Cd3NaK4F12 (No. 229); DFT-r2SCAN; mean local plus induced spin moment per Cd atom: 0.13 μ_B
NiCuLa2O6 (No. 148); DFT-r2SCAN; mean local plus induced spin moment per Cu atom: 1.19 μ_B; mean local plus induced spin moment per Ni atom: 0.19 μ_B
CoFeYSi2 (No. 119); DFT-r2SCAN; mean local plus induced spin moment per Fe atom: 0.65 μ_B; mean local plus induced spin moment per Co atom: 0.41 μ_B
GaRhVTi (No. 216); DFT-r2SCAN; mean local plus induced spin moment per Ti atom: 0.43 μ_B
Co6La12Sr (No. 204); DFT-r2SCAN; mean local plus induced spin moment per Co atom: 0.43 μ_B
ZnCuCoZr2 (No. 11); DFT-r2SCAN (remark: The state that began with all its spins parallel has lost its moments, and lies 17 meV per spin above this order in r2SCAN, which is far less than parallel spins do in the model. So its spins don't follow the model, and none of these values can be relied on); mean local plus induced spin moment per Co atom: 0.59 μ_B
NiFeZrSc (No. 99); DFT-r2SCAN; mean local plus induced spin moment per Fe atom: 0.81 μ_B
CrFeRuSi (F-43m); DFT-r2SCAN; mean local plus induced spin moment per Fe atom: 0.34 μ_B
Ti3Ni2In3 (P-62m); DFT-r2SCAN; mean local plus induced spin moment per Ni atom: 0.40 μ_B
Cr2Ti3Ge3 (No. 193); DFT-r2SCAN; mean local plus induced spin moment per Cr atom: 2.11 μ_B
MnCrTi (No. 74); DFT-r2SCAN; mean local plus induced spin moment per Cr atom: 0.75 μ_B; mean local plus induced spin moment per Mn atom: 1.21 μ_B
Pd4NiTi5 (No. 123); DFT-r2SCAN; mean local plus induced spin moment per Ni atom: 0.37 μ_B
FeMnZrHf (No. 216); DFT-r2SCAN; mean local plus induced spin moment per Mn atom: 2.76 μ_B; mean local plus induced spin moment per Fe atom: 2.09 μ_B
Ba6Fe8S15 (I4/m); DFT-r2SCAN; mean local plus induced spin moment per Fe atom: 4.02 μ_B
FeMn7O10Cl3 (No. 225); DFT-r2SCAN; mean local plus induced spin moment per Fe atom: 4.64 μ_B
KGdMgTe3 (Cmcm); r2SCAN+rVV10; mean local plus induced spin moment per Gd atom: 7 μ_B
FeCr4Nb5 (No. 123); DFT-r2SCAN; mean local plus induced spin moment per Fe atom: 1.4 μ_B
Fe2TiSc (No. 123); DFT-r2SCAN; mean local plus induced spin moment per Fe atom: 1.22 μ_B
Mn4VTi5 (No. 123); DFT-r2SCAN; mean local plus induced spin moment per V atom: 2.62 μ_B
Ti2NiGa (P4/mmm); DFT-r2SCAN; mean local plus induced spin moment per Ni atom: 0.23 μ_B
VMo2S4 (C2/m); DFT-r2SCAN; mean local plus induced spin moment per Mo atom: 0.41 μ_B
MnCrNbTa (No. 99); DFT-r2SCAN; mean local plus induced spin moment per Cr atom: 0.60 μ_B; mean local plus induced spin moment per Mn atom: 0.29 μ_B
FeCu7La6Sr2O20 (No. 6); DFT-r2SCAN; mean local plus induced spin moment per Fe atom: 4.59 μ_B
CoMgLa (No. 63); DFT-r2SCAN; mean local plus induced spin moment per Co atom: 0.88 μ_B
Ni2VGa (I4/mmm); DFT-r2SCAN (remark: With all its spins parallel, the crystal lies 2.7 meV per spin above this order in r2SCAN, which is far less than in the model. So its spins don't follow the model, and none of these values can be relied on); mean local plus induced spin moment per V atom: 1.64 μ_B
Cr2Sc2C3 (No. 12); DFT-r2SCAN; mean local plus induced spin moment per Cr atom: 0.51 μ_B
Pt3Ni4Mo (No. 139); DFT-r2SCAN; mean local plus induced spin moment per Ni atom: 0.54 μ_B
AlCo2ZrSc (No. 44); DFT-r2SCAN; mean local plus induced spin moment per Co atom: 0.41 μ_B
La4GeSb2 (No. 122); DFT-r2SCAN; mean local plus induced spin moment per La atom: 0.35 μ_B
Pd5Ir (No. 65); DFT-r2SCAN; mean local plus induced spin moment per Ir atom: 0.76 μ_B
ZnCo6La12 (No. 204); DFT-r2SCAN; mean local plus induced spin moment per Co atom: 0.70 μ_B
IrCoLa2 (No. 38); DFT-r2SCAN; mean local plus induced spin moment per Co atom: 0.88 μ_B